Calculations on SnIr₂Cr in Fm3̄m with PBEsol+DMFT yield a largest long-lived d-shell local moment in the paramagnetic state of 3.759 μB and a max. instantaneous d moment of 3.931 μB.